gaseous HfF2(NH2), name: amidodifluorohafnium; ωB97X-D3(BJ); Hirshfeld charge on the Hf atom: 0.74 e; Hirshfeld charge on each F atom: -0.29 e; Hirshfeld charge on the amido ligand: -0.15 e; Hirshfeld spin population on the Hf atom: 0.96; Hirshfeld spin population on each F atom: 0.01; Hirshfeld spin population on the amido ligand: 0.02
gaseous HfPh(OMe)3⁻, doublet, anion of: trimethoxo(phenyl)hafnium; ωB97X-D3(BJ) (remark: the ion is at best metastable); Hirshfeld charge on the Hf atom: 0.48 e; Hirshfeld charge on the phenyl ligand: -0.45 e; least positive Hirshfeld charge on one methoxo ligand: -0.35 e; most positive Hirshfeld charge on one methoxo ligand: -0.33 e; Hirshfeld spin population on the Hf atom: 0.77; Hirshfeld spin population on the phenyl ligand: 0.05